compound; case; functional; remark; result
amorphous In-Ga oxide (In:Ga = 1:1); "In atom (with a share of the trapped electrons; neighbours O at 2.10, 2.16, 2.21 and 2.26 Å; nearest metal Ga at 2.53 Å; 4.94 Å from the defect) at interstitial H (charge -1; as a hydroxyl; nearest metals Ga at 2.6 Å, In at 2.6 Å, In at 2.6 Å, In at 2.7 Å and In at 3.2 Å)"; LAK on r2SCAN geometries; "such values missed their lab check, which had only other elements; a learned potential made the glass; it may ionize in a larger cell; metals trap two of the electrons, and in HSE06 such forms are almost never as stable as charge +1"; "quadrupole coupling C_Q of ¹¹⁵In -385 MHz; field-gradient asymmetry η 0.54"
low-density amorphous InGaZnO₄ (5.24 g/cm³); In atom (bonded to 6 O at 2.09 to 2.24 Å), melt-quench model no. 6, without defects; r2SCAN with semicore states; "such values missed their lab check, which had only other elements; a learned potential made the glass"; quadrupole coupling C_Q of ¹¹⁵In 138 MHz
In-Ga-O in the amorphous phase (In:Ga at. ratio 3:1); "In atom (neighbours O at 2.05, 2.06, 2.28, 2.34 and 2.55 Å; H at 1.88 Å; nearest metal In at 3.19 Å; 1.8 Å from the defect) at an O vacancy holding two H (charge +2; as one H on metal and a hydroxyl; the missing O was bonded to 3 In; nearest metals In at 1.8 Å, In at 2.2 Å, In at 2.3 Å, In at 3.7 Å and In at 3.7 Å)"; r2SCAN meta-GGA; "such values missed their lab check, which had only other elements; a learned potential made the glass"; "quadrupole coupling C_Q of ¹¹⁵In -313 MHz; field-gradient asymmetry η 0.84"
In₂O₃ in the amorphous state; In atom (bonded to 5 O at 2.03 to 2.29 Å), melt-quench model no. 2, without defects; r2SCAN with semicore states; "such values missed their lab check, which had only other elements; a learned potential made the glass"; quadrupole coupling C_Q of ¹¹⁵In 294 MHz
amorphous In-Ga-Zn oxide (In:Ga:Zn = 2:1:2); "In atom (bonded to 6 O; 2.87 Å from the defect) at interstitial H (charge +1; as a hydroxyl; nearest metals In at 2.5 Å, Ga at 2.7 Å, In at 2.7 Å, In at 2.9 Å and Ga at 2.9 Å)"; LAK on r2SCAN geometries; "such values missed their lab check, which had only other elements; a learned potential made the glass"; quadrupole coupling C_Q of ¹¹⁵In -184 MHz
amorphous 2:1:1 indium-gallium-zinc oxide; "In atom (bonded to 5 O; to 6 O without the defect; 3.91 Å from the defect) at an O vacancy holding one H (charge +1; as H on metal; the missing O was bonded to 2 Ga and 1 Zn; nearest metals Ga at 1.9 Å, Zn at 1.9 Å, Ga at 2.4 Å, Ga at 2.4 Å and Ga at 3.4 Å)"; r2SCAN meta-GGA; "such values missed their lab check, which had only other elements; a learned potential made the glass"; "quadrupole coupling C_Q of ¹¹⁵In 296 MHz; field-gradient asymmetry η 0.48"
In-Zn-O in the amorphous phase (In:Zn at. ratio 2:1); "In atom (bonded to 6 O; to 5 O without the defect; 3.90 Å from the defect) at an O vacancy (charge +2; the missing O was bonded to 4 In; nearest metals In at 2.0 Å, In at 2.1 Å, In at 2.3 Å, In at 2.6 Å and In at 3.4 Å)"; HSE06 on r2SCAN geometries; "such values missed their lab check, which had only other elements; a learned potential made the glass"; quadrupole coupling C_Q of ¹¹⁵In 353 MHz
amorphous 10:1:1 indium-gallium-zinc oxide; "In atom (bonded to 6 O; to 5 O without the defect; 2.80 Å from the defect) at interstitial H (charge -1; as a hydroxyl; nearest metals Ga at 2.4 Å, In at 2.8 Å, In at 3.0 Å, In at 3.1 Å and In at 3.1 Å)"; HSE06 on r2SCAN geometries; "such values missed their lab check, which had only other elements; a learned potential made the glass; metals trap two of the electrons, and in HSE06 such forms are almost never as stable as charge +1; includes a lasting rearrangement of the glass"; quadrupole coupling C_Q of ¹¹⁵In 421 MHz
amorphous In-Ga-Zn oxide (In:Ga:Zn = 4:2:3); "In atom (neighbours O at 2.03, 2.14, 2.14 and 2.23 Å; H at 1.86 Å; nearest metal Ga at 3.12 Å; 1.86 Å from the defect) at an O vacancy holding one H (charge +1; as H on metal; the missing O was bonded to 3 In; nearest metals In at 2.0 Å, In at 2.2 Å, In at 2.2 Å, Ga at 3.0 Å and Zn at 3.1 Å)"; r2SCAN meta-GGA; "such values missed their lab check, which had only other elements; a learned potential made the glass"; "quadrupole coupling C_Q of ¹¹⁵In 240 MHz; field-gradient asymmetry η 0.63"
amorphous 4:1:1 indium-gallium-zinc oxide; "In atom (bonded to 6 O; 3.65 Å from the defect) at an O vacancy holding one H (charge -1; as H on metal; the missing O was bonded to 2 In and 2 Ga; nearest metals Ga at 1.8 Å, Ga at 2.2 Å, In at 2.3 Å, In at 2.3 Å and Ga at 3.4 Å)"; HSE06 on r2SCAN geometries; "such values missed their lab check, which had only other elements; a learned potential made the glass; the structure isn't a minimum in HSE06; it may ionize in a larger cell; metals trap two of the electrons, and in HSE06 such forms are almost never as stable as charge +1; the sign means little, as η is near 1"; quadrupole coupling C_Q of ¹¹⁵In 209 MHz
amorphous 3:1:2 indium-gallium-zinc oxide; "In atom (bonded to 6 O; to 5 O without the defect; 3.66 Å from the defect) at interstitial H (charge +1; as a hydroxyl; nearest metals In at 2.6 Å, In at 2.6 Å, In at 2.7 Å, In at 3.1 Å and In at 3.3 Å)"; LAK on r2SCAN geometries; "such values missed their lab check, which had only other elements; a learned potential made the glass"; quadrupole coupling C_Q of ¹¹⁵In 320 MHz
In-Ga-O in the amorphous phase (In:Ga at. ratio 2:1); "In atom (neighbours O at 2.15, 2.21, 2.24, 2.34, 2.35 and 2.57 Å; H at 1.81 Å; nearest metal In at 2.89 Å; 1.81 Å from the defect) at interstitial H (charge -1; as H on metal; nearest metals In at 1.8 Å, In at 2.2 Å, In at 2.5 Å, In at 3.0 Å and In at 3.2 Å)"; LAK on r2SCAN geometries; "such values missed their lab check, which had only other elements; a learned potential made the glass; usually not the lowest form at this charge; includes a lasting rearrangement of the glass"; "quadrupole coupling C_Q of ¹¹⁵In -256 MHz; field-gradient asymmetry η 0.74"